1. am-InGaZnO₄, Zn atom (with a share of the trapped electrons; neighbours O at 2.02, 2.05 and 2.09 Å; nearest metal Ga at 2.38 Å; 1.51 Å from the defect) at an O vacancy (charge 0; the missing O was bonded to 1 In, 1 Ga and 2 Zn; nearest metals Zn at 1.5 Å, Ga at 2.0 Å, Zn at 2.3 Å, In at 2.9 Å and Ga at 3.3 Å): HSE06 ΔSCF on r²SCAN geometries (remark: not checked against measurements; a learned potential made the glass) core-level Zn 2p binding-energy shift (relative to its element's mean in the defect-free film) -0.05 eV